DFT results

1. bare amorphous InGaZnO4, surface Ga atom (bonded to 3 O, and to C of the adsorbate; 1.8 Å below the adsorbate-free surface's top heavy atom) beside intact adsorbed CO, coverage 0.86 per nm²: r2SCAN ΔSCF on r2SCAN+rVV10 geometries (remark: its lab check passed, but had no case like this; one small patch, and a learned potential made the glass; its calibration, in a metal, may not carry over; a bond of the surface opens) BE(Ga 2p3/2) relative to E_vac of the surface prior to adsorption (single-line experimental calibration) 1122.87 eV
2. [AsCl2(OH)2]⁻ in aqueous solution, sawhorse geometry, spin singlet: B3LYP-D4/C-PCM with no outer waters largest harmonic wavenumber 3707 cm^-1
3. isolated system of one neutral vanadium atom and one neutral rubidium atom, lowest state identified, atoms colliding head-on, vs. initial relative kinetic energy: scalar-relativistic r2SCAN (remark: not checked against measurements; r2SCAN's free V atom has a configuration that isn't the lowest in CCSD(T)) distance of closest approach r0 at E = 1 eV 2.188 Å, distance of closest approach r0 at E = 3 eV 1.930 Å, distance of closest approach r0 at E = 10 eV 1.626 Å, distance of closest approach r0 at E = 30 eV 1.351 Å, distance of closest approach r0 at E = 100 eV 1.057 Å, distance of closest approach r0 at E = 300 eV 0.810 Å
4. bare (010) surface plane of NiSi (Pnma indexing, shortest cell edge along b), reaction SiMe3(NMe2) → C5H14NSi* + H* (by C-H scission; SiMe3(NMe2) = (dimethylamino)trimethylsilane), 1.13 nm² surface unit cell: r2SCAN+rVV10 (remark: the slab has a lower form) dTS(C–H) of the bond cleaved in the reaction 1.59 Å, lower limit on the imaginary-mode wavenumber at the TS 933 cm^-1, zero-point correction to the activation energy measured from the separated reactants -0.09 eV
5. reaction Ir(Me-amd)(CO)2(g) + SiH2Cl2(g) → IrSi(s) + 1/2 CH3CHNCH3(g) + 1/2 CH3NCCH2(g) + CH2NH(g) + 2 CO(g) + 2 HCl(g), Me-amd: N,N'-dimethylacetamidinate: rev-vdW-DF2 (remark: this method missed its lab check, putting depositions too far uphill) reaction energy without zero-point or thermal corrections 3.17 eV, ΔG_rxn (200 °C, each gas at 1 bar) 0.20 eV, ΔG_rxn (300 °C, each gas at 1 bar) -0.35 eV, ΔG_rxn (400 °C, each gas at 1 bar) -0.91 eV
6. C in Fd-3m, vacancy of C next to interstitial H, charge -1, spin 1, about C3v symmetry, nucleus: C with 4 C at 1.53 to 1.54 Å, 2.43 Å from the atom with the most spin, mean of 3 alike: HSE06 smallest-magnitude principal component of the carbon-13 HFC tensor 11.2 MHz, principal ¹³C hyperfine coupling constant of intermediate magnitude 11.4 MHz, ¹³C hyperfine principal value Azz (largest in magnitude) 16.8 MHz, core-polarization contribution to the ¹³C isotropic hyperfine coupling constant -1.66 MHz
7. shorted metal-ferroelectric-metal structure of Pca2_1 ZrO2(001) with Ti-terminated TiN(111) as top and bottom electrodes, monodomain film of 8 cation layers, rocksalt TiN electrodes strained to the film lattice, sharp interfaces, P relative to cubic fluorite: LDA on r2SCAN+rVV10 geometries (remark: the same calculation in r2SCAN+rVV10 missed its lab check; a band edge is near the Fermi level in r2SCAN+rVV10, so carriers may spill into the film; includes any change in the interface's bonding) change in electron Schottky barrier height on polarization reversal (P away from minus toward the electrode) 0.47 eV
8. zinc-blende Si0.5Ge0.5, H_i-Ga_Si associate, atomically ordered alloy, global-minimum geometry for each charge state q: r²SCAN (remark: the pair may not be bound; not checked against measurements) relaxation volume of the defect with charge -2, electron chemical potential at the VBM 5.6 Å^3, relaxation volume in charge state -2 with the Fermi level at the conduction band minimum 11.2 Å^3, (dE_f/dε_∥)_min over orientations, (001) biaxial strain, tension positive, q = -2, EF = E_VBM -42 meV/%, largest (most positive) strain derivative of the formation energy among defect orientations, (001) biaxial tension, charge state -2, Fermi level at the valence band maximum -36 meV/%, dE_f/dε for uniaxial stress ∥ [110] (ε > 0 in tension, q = -2, EF = E_VBM, min. over orientations) -25 meV/%, maximum strain derivative of the defect formation energy over orientations, uniaxial tension along [110], charge state -2, Fermi level at the VBM -10 meV/%
9. freestanding rutile-type SnO2 (P42/mnm) nanosheet with (110) faces and a thickness of 4 cation layers, pristine surfaces, ε_biaxial = -2%: one-shot HSE06 on r2SCAN+rVV10 orbitals and geometries (remark: this method missed its lab check; the k-mesh can miss a band edge) ionisation energy I from bulk Ev (mean of top and bottom faces) 9.52 eV
10. Ta in Im-3m, No. 229, pair of hydrogen and nitrogen interstitials, supercell of 108 sites, pair distance 3.22 Å, 1 shared host neighbour, H with 4 and N with 6 neighbouring Ta: RPBE on rescaled r2SCAN geometries (remark: not checked against measurements) binding energy (positive for attraction) -0.146 eV
11. a-Al2O3 (7.2 OH/nm²), reaction O-H* + AlMe2(OiPr) → O-AlMe(OiPr)* + CH4 (AlMe2(OiPr) = isopropoxodimethylaluminium) at a full inhibitor layer of acetylacetone (enol) (bound by Hacac + OH* → C5H7O2* + H2O; 3.6 per nm²), less one molecule per cell,, 1.11 nm² surface unit cell, gas-phase pressure of 10 Pa: transition-state theory on HSE06-D3(BJ)//r2SCAN+rVV10 (remark: not checked against measurements; one patch of a glass that a learned potential made; the slab has a lower form; with estimated vibrations) log10 of the rate constant from the adsorbed state in s⁻¹ at 250 °C 4.5
12. surface reaction SiI(ads) → I(ads) + Si(ads) on Si-terminated t-WSi2(112), t = tetragonal: harmonic transition-state theory on r2SCAN+rVV10//rev-vdW-DF2 (remark: the same calculation in rev-vdW-DF2 missed its lab check on barriers) log10 of the rate constant of the forward reaction in s⁻¹ at 200 °C 11.6, log10 of the rate constant of the forward reaction in s⁻¹ at 300 °C 11.7, log10 of the rate constant of the forward reaction in s⁻¹ at 400 °C 11.8, log10 of the reverse rate coefficient in s⁻¹ per surface site at 300 °C, for unit coverages of the reacting species 6.8
13. an isolated pair of neutral B and Mg atoms, lowest electronic state found, relative to the separate atoms: scalar-relativistic ωB97M-V (remark: not checked against measurements) interaction potential at an internuclear distance of 0.7 Å 70.36 eV, interaction potential at an internuclear distance of 0.8 Å 46.29 eV, interaction potential at an internuclear distance of 0.9 Å 32.20 eV, interaction potential at an internuclear distance of 1 Å 23.29 eV, interaction potential at an internuclear distance of 1.1 Å 17.10 eV, interaction potential at an internuclear distance of 1.2 Å 12.47 eV
14. bare TiN(100), reaction SiH2I2 → SiH2I* + I* at a full inhibitor layer of aniline (bound by aniline → C6H6N* + ½ H2; 4.5 per nm²), less one molecule per cell,, 1.78 nm² cell: r2SCAN+rVV10 (remark: an unconfirmed saddle) Si–I distance between the reacting atoms in the transition state 2.78 Å, I–Ti distance between the reacting atoms in the transition state 2.97 Å
15. Cl at the Ir(111)/N-terminated wurtzite AlN(000-1) coincidence interface, Γ = 1/0.77 atoms/nm², 4:3 interface supercell, twisted by 30°, AlN lattice strained 1% and 1%: RPBE (remark: the same calculation in r2SCAN missed its lab check; an idealized interface, with no sites tried inside the AlN) effect of solute on work of separation, per solute atom, Rice-Wang (positive = cohesion-enhancing, negative = embrittling), Ir-side fracture surface carrying the solute -4.22 eV
16. free-standing slab model of the anatase (I41/amd) TiO2 (101) surface containing 4 cation layers, double-sided adsorption, 2 H2O per side per (2×1) cell of 39 Å²: LDA on r2SCAN+rVV10 geometries (remark: the same calculation in r2SCAN+rVV10 missed its lab check) surface energy per unit area (mean of both faces, relative to the crystal and free H2O at 0 K) -0.13 J/m², E_ads per H2O on the clean slab (negative if exothermic) -1.100 eV
17. conversion of aqueous [HfCl3(OH)3]²⁻ to [HfCl4(OH)2]²⁻ and H2O by H⁺ and Cl⁻ ions: ωB97M-V/C-PCM//B3LYP-D4 with no outer waters and a literature proton hydration energy (remark: not checked against measurements, and ωB97M-V/SMD's mean absolute error on binding constants is 8.1 log units) base-10 logarithm of the equilibrium constant at 25 °C 5.5
18. process H2O2 + GeH(GeH3)2(SiH3) → H2O + Ge(OH)(GeH3)2(SiH3) in the aqueous phase, 1 M in pure H2O, no dissociation, no explicit solvent waters: LC-ωPBE-D3(BJ)/SMD//B3LYP-D4 (remark: checked against only a few measurements) Gibbs free energy of reaction at 25 °C -345.7 kJ mol⁻¹
19. CH3C(O)NC/Co(0001) adsorption system: rev-vdW-DF2 minimum bond length from adsorbed-species carbon to surface cobalt 1.90 Å, minimum bond length from adsorbed-species oxygen to surface cobalt 1.94 Å, r_max(C–N), adsorbate-internal bonds 1.34 Å, internal C-C bond length of the adsorbate 1.50 Å, r_max(C–H), adsorbate-internal bonds 1.10 Å, r(C–O) within the adsorbate 1.28 Å
20. gas-phase CuCl···AlH(CH3)2 adduct formed prior to ligand exchange to CuH and Al(CH3)2Cl, total electron spin 0: PW6B95-D3(BJ)//ωB97X-D3(BJ) (remark: not checked against measurements) relative enthalpy at 298 K (vs. separated reactants) -151.3 kJ mol⁻¹
21. Mo3Al in Pm-3n, No. 223, off-center H on the Al site: RPBE + defect scattering theory (remark: not checked against measurements) Δρ0/c in the dilute limit 4.96 μΩ cm per at.%
22. dimerized Si(100) slab (2×1 reconstruction, one terminal H per dimer atom), band of the bend of CH bonded to two C and Hf (mixed with the rock of CH3 bonded to N; the 3rd highest in wavenumber of 6 such; 2 modes per cell) at the reacting site after the step Si-H* + HfCp(NMe2)3 → Si-Hf(C5H5)(NMe2)2* + HNMe2, 1.2 nm² supercell: GGA-PBEsol (remark: not checked against measurements; the product may have lower forms; rough, from few k-points) IR intensity per cell summed over both in-plane directions 12 km/mol
23. a stack of MoS2, WS2 and WS2 (bottom to top) in AbA BcB AbA stacking, sites lettered from the bottom, anions in capitals, strained to a common lattice: optB86b-vdW (remark: not checked against measurements) valence band edge Ev relative to the vacuum above the top surface -5.382 eV, E_CBM w.r.t. the vacuum above the top surface -4.343 eV
24. Al3Li in Pm-3m, No. 221, V_AlV_Li: GGA-PBEsol (remark: not checked against measurements; its lowest form is 2 × Li vacancy plus Li on Al's site) complex binding energy for Li vacancy and Al vacancy (energy cost of separating the pair) 0.00 eV
25. (100)-oriented β-ZrF4 surface, reaction Zr* + 4 F* + 2 Hacac(g) → Zr vacancy + ZrF2(acac)2(g) + 2 HF(g) at a top Zr atom (originally bonded to 6 F), surface unit cell of 1.54 nm²: HSE06-D3(BJ)//r2SCAN+rVV10 (remark: r2SCAN+rVV10 missed its lab check on which materials etch) overall reaction energy, normalised to the number of atoms removed 2.67 eV
26. SiHF2/CoSi2(110) with mixed Co/Si termination: rev-vdW-DF2 minimum bond length from adsorbed-species silicon to surface cobalt 2.24 Å, shortest Si_ads–Si_surf distance 2.34 Å, minimum bond length from adsorbed-species hydrogen to surface cobalt 1.59 Å, r(F–Si) within the adsorbate 1.60 Å, r(Si–H) within the adsorbate 1.70 Å
27. reaction between adsorbed CpTiCl3 and adsorbed AlCl2 to form adsorbed CpTiCl2 and AlCl3 on γ-TiAl(110) with Al termination: RPBE//rev-vdW-DF2 (remark: this method puts whole depositions too far uphill; may include the slab's own magnetism) reaction energy with each species adsorbed separately -0.50 eV
28. the gas-phase dissociative ionization e⁻ + InFI → InF + I⁺ + 2 e⁻: ωB97M-V//ωB97X-D3(BJ) (remark: not checked against measurements) Eth (thermochemical, 0 K) 10.98 eV
29. 3C-SiC in F-43m, No. 216, point defect Fe_i, neutral defect with 2 unpaired electrons: HSE06 (remark: from a small supercell, whose images affect the defect strongly) iron–silicon separation for the 4th to 6th closest neighbouring silicon atoms 2.32 Å, Fe–Si stretching force constant for the 4th to 6th nearest Si atoms 3.5 eV/Å²
30. dissociation of gaseous CHF=CF into C2F2 and H, parent molecule: 1,2-difluorovinyl radical: r2SCAN-D4//ωB97X-D3(BJ) (remark: not checked against measurements) energy required to break the bond at T = 0 K 3.00 eV
31. polar orthorhombic (Pca21) ZrO2 with In on 3.12% of the cation sites and Ta on 3.12% of the cation sites, stress-free, one quasi-random Zr30InTaO64 cell, uniform polarization reversal with oxygen crossing the cation planes, through Pbcm: LDA (remark: the same calculation in r2SCAN+rVV10 missed its lab check; real films switch at far lower fields) intrinsic coercive field from the maximum slope of the switching path, forward 14.3 MV/cm, intrinsic switching field from the maximum slope of the energy path, backward 14.3 MV/cm
32. the aqueous cleavage of the Si-O bond of Si(OH)3-OAl(OH)2(H2O) (a cluster model of a silicate of Al) by water, 3 further explicit waters, in pure water, associative path: ωB97M-V/SMD//B3LYP-D4 (remark: this method missed its lab check; includes the metal's uptake of water; the metal may hold too few waters; forms with a further bridge, which can be much lower, were left out) relative Gibbs energy of the post-reaction complex (25 °C, separated reactants as zero) 11.7 kJ mol⁻¹